DFT results

Compound & Symmetry & Theory & Result \\
\hline
inverse Heusler Mn2CoSi & F-43m & SevenNet-l3i5 (machine-learned potential) & mean atomic volume 11.1 Å3/atom \\
MgTaIr2 & Fm-3m & r2SCAN+SOC & D(E) averaged from about 0.2 eV below to about 0.2 eV above E_F 0.801 states/eV per atom \\